DFT results

formula	system	theory	remark	result
amorphous indium gallium zinc oxide with an atomic ratio of In:Ga:Zn = 1:2:1	Ga atom (bonded to 4 O at 1.81 to 1.88 Å) (the 3rd highest in coupling of 3 such), defect-free, quenched sample 6	r2SCAN with semicore states	such values missed their lab check; a learned potential made the glass; the sign means little, as η is near 1	⁷¹Ga quadrupolar coupling constant C_Q -18.5 MHz
amorphous indium gallium zinc oxide with an atomic ratio of In:Ga:Zn = 1:4:1	Ga atom (bonded to 5 O; to 4 O without the defect; 2.47 Å from the defect) at interstitial H (charge -1; as a hydroxyl; nearest metals Ga at 2.5 Å, Zn at 2.5 Å, Ga at 2.5 Å, Ga at 2.5 Å and Ga at 2.7 Å)	HSE06 on r2SCAN geometries	such values missed their lab check; a learned potential made the glass; metals trap two of the electrons, and in HSE06 such forms are almost never as stable as charge +1; includes a lasting rearrangement of the glass	⁷¹Ga quadrupolar coupling constant C_Q -5.8 MHz
indium gallium oxide (amorphous, 1 In per 2 Ga)	Ga atom (bonded to 5 O; 2.84 Å from the defect) at an O vacancy holding one H (charge +1; as H on metal; the missing O was bonded to 1 In and 2 Ga; nearest metals Ga at 1.9 Å, In at 2.3 Å, Ga at 2.5 Å, Ga at 2.8 Å and Ga at 3.5 Å)	LAK on r2SCAN geometries	such values missed their lab check; a learned potential made the glass	⁷¹Ga quadrupolar coupling constant C_Q 9.8 MHz
amorphous In-Ga-Zn oxide (In:Ga:Zn = 2:3:1)	Ga atom (bonded to 4 O at 1.81 to 1.91 Å), defect-free, quenched sample 3	LAK on r2SCAN geometries	such values missed their lab check; a learned potential made the glass	⁷¹Ga quadrupolar coupling constant C_Q 9.0 MHz
amorphous Ga-Zn oxide (Ga:Zn = 5:1)	Ga atom (with a share of the trapped electrons; neighbours O at 1.89, 1.90 and 1.94 Å; nearest metal Ga at 2.49 Å; 1.51 Å from the defect) at an O vacancy (charge 0; the missing O was bonded to 3 Ga; nearest metals Ga at 1.5 Å, Ga at 1.5 Å, Ga at 2.4 Å, Ga at 2.9 Å and Ga at 3.3 Å)	DFT-r2SCAN	such values missed their lab check; a learned potential made the glass	⁷¹Ga quadrupolar coupling constant C_Q -20.0 MHz; asymmetry η_Q of the quadrupole coupling tensor 0.25
amorphous In-Ga oxide (In:Ga = 1:5)	Ga atom (bonded to 4 O; 2.46 Å from the defect) at an O vacancy holding two H (charge +2; as one H on metal and a hydroxyl; the missing O was bonded to 1 In and 2 Ga; nearest metals Ga at 1.8 Å, Ga at 1.9 Å, In at 2.5 Å, Ga at 3.2 Å and Ga at 3.6 Å)	LAK on r2SCAN geometries	such values missed their lab check; a learned potential made the glass; the sign means little, as η is near 1	⁷¹Ga quadrupolar coupling constant C_Q -15.9 MHz
gallium zinc oxide (amorphous, 2 Ga per 1 Zn)	Ga atom (with a share of the trapped electrons; neighbours O at 1.90, 1.92 and 1.97 Å; nearest metal Ga at 2.52 Å; 4.04 Å from the defect) at interstitial H (charge -1; as a hydroxyl; nearest metals Zn at 2.3 Å, Ga at 2.5 Å, Ga at 3.1 Å, Zn at 3.4 Å and Ga at 3.4 Å)	LAK on r2SCAN geometries	such values missed their lab check; a learned potential made the glass; metals trap two of the electrons; the sign means little, as η is near 1	⁷¹Ga quadrupolar coupling constant C_Q 32.2 MHz; asymmetry η_Q of the quadrupole coupling tensor 0.96
Ga2O3 in the amorphous state	Ga atom (with a share of the trapped electrons; neighbours O at 1.81, 1.85, 1.87 and 1.94 Å; nearest metal Ga at 2.77 Å; 3.61 Å from the defect) at an O vacancy (charge 0; the missing O was bonded to 3 Ga; nearest metals Ga at 2.1 Å, Ga at 2.1 Å, Ga at 2.3 Å, Ga at 3.0 Å and Ga at 3.2 Å)	HSE06 on r2SCAN geometries	such values missed their lab check; a learned potential made the glass	⁷¹Ga quadrupolar coupling constant C_Q 22.2 MHz; asymmetry η_Q of the quadrupole coupling tensor 0.48
indium gallium oxide (amorphous, 1 In per 1 Ga)	Ga atom (bonded to 5 O at 1.86 to 2.13 Å), defect-free, quenched sample 6	r2SCAN with semicore states	such values missed their lab check; a learned potential made the glass	⁷¹Ga quadrupolar coupling constant C_Q 13.6 MHz